InAl5As6 (C2, No. 5), (100)-oriented surface, 6.1 Å film by HSE06 -> E_vac − E_CBM 4.75 eV
chalcopyrite copper aluminium diselenide, P_Cu center, 1 in 10 by r²SCAN+D3(BJ) (remark: doubtful: it includes the strain energy of another functional's geometry) -> substitutional energy 3.00 eV
Sr2Au2PAs (P-6m2, No. 187), (11-20)-oriented surface, 11.0 Å film by r2SCAN -> ionisation energy 3.81 eV
calcium orthovanadate (Ca3V2O8) (C2/m, No. 12), Ir_Ca center (site 1 of 2), 1 in 12 by HSE06 (remark: doubtful: the cell's symmetry or starting geometry may have kept it from a lower structure) -> average distance from the impurity site to the 6 nearest atoms 2.293 Å
ordered Zr0.5Ti1.5Ge (I4mm, No. 107), (100)-oriented surface, 5.6 Å film by HSE06 -> density of states N(E) averaged over approximately EF ± 0.2 eV 0.768 states/eV per atom
GeSb4STe6 (P-3m1, No. 164), Pb_Sb center (next to 6 Te), 1 in 12 by rVV10 -> substitutional energy -0.18 eV
Hg2NiTeO6 (R-3, No. 148), neutral Te_Hg center, 40-atom cell by r²SCAN+rVV10 (remark: not the ground state) -> calculated largest eigenvalue gap in the neighborhood of the Fermi level 0.382 eV, calculated energy separation between the highest filled and lowest empty states 0.366 eV
InGa2AlAs4 (C2/m, No. 12), neutral In_Ga center, 32-atom cell, from the pure elements by PET-OMat-S (machine-learned potential) -> E_f 0.11 eV
HfPd14Al (P4/mmm, No. 123), neutral V_Pd center (site 5 of 5), 32-atom cell by r²SCAN+SOC -> density of states N(E) averaged over approximately EF ± 0.4 eV 0.866 states/eV per atom
Ta4Cr (I4/m, No. 87), (100)-oriented surface, 7.2 Å film by r2SCAN -> density of states N(E) averaged over approximately EF ± 0.2 eV 1.054 states/eV per atom
Cs2MoF6 (P-3m1, No. 164), Ba_Cs center, 1 in 6 by PBEsol (remark: doubtful: the cell's symmetry or starting geometry may have kept it from a lower structure) -> density of states N(E) averaged over approximately EF ± 0.4 eV 0.430 states/eV per atom, degree of spin polarisation around EF 100 %, maximum spin magnetic moment on a single atom 1.416 μB
Pb8S4TeSe3, atomically thin sheet by LDA (remark: doubtful) -> ionisation energy 4.65 eV
CaAgAl6 (P4/mmm), neutral Al vacancy (4-fold site), 32-atom cell by PBEsol -> density of states N(E) averaged over approximately EF ± 0.4 eV 0.291 states/eV per atom
Rb2MgCrH6 (P-3m1, No. 164) by LAK -> magnetic moment 0.20 μB per atom
TiWO4 (C2/m) by HSE06 -> calculated VBM–CBM gap 0.00 eV
TiWO5 (Cm, No. 8), (010)-oriented surface, 9.4 Å film by MS0 (remark: doubtful: it includes the strain energy of another functional's geometry) -> E_surf 0.82 J/m2